First-principles data

At the r²SCAN+SOC level, the (100) surface of TaMo8 in I4/mmm (9.4 Å film) shows a work function of 3.89 eV.